Q: What does HSE06 give for CdTiO3 (Pnma) (+1.6% uniaxial strain along [001], other dimensions held)?
A: The absorption edge at α = 10 μm⁻¹ is 3.989 eV, the spectral reflectance at 589 nm is 17.69 %, the 589 nm refractive index is 2.452, the extinction coefficient k at 589 nm is 0.000, the 193 nm refractive index is 1.904 and the extinction coefficient k at 193 nm is 1.123.

Q: What does mBJ give for Sr₂ZrO₂Te₂ (I4/mmm)?
A: The absorption edge at α = 10 μm⁻¹ is 2.171 eV, the spectral reflectance at 589 nm is 25.98 %, the 589 nm refractive index is 3.013, the extinction coefficient k at 589 nm is 0.421, the 193 nm refractive index is 2.032 and the extinction coefficient k at 193 nm is 2.021.

Q: What does PBEsol give for Mg2AsN3 (Cmc21) (+1.12% shear strain between [100] and [001])?
A: The absorption edge at α = 10 μm⁻¹ is 3.952 eV, the spectral reflectance at 589 nm is 16.68 %, the 589 nm refractive index is 2.381, the extinction coefficient k at 589 nm is 0.000, the 193 nm refractive index is 2.194 and the extinction coefficient k at 193 nm is 1.351.

Q: What does r²SCAN give for zircon-type LuPO4 (I41/amd)?
A: The absorption edge at α = 10 μm⁻¹ is 7.382 eV, the spectral reflectance at 589 nm is 8.187 %, the 589 nm refractive index is 1.802, the extinction coefficient k at 589 nm is 0.000, the 193 nm refractive index is 2.092 and the extinction coefficient k at 193 nm is 0.000.
Measurements on LuPO4 (I41/amd) find a refractive index of 1.855 (at 589 nm, along c).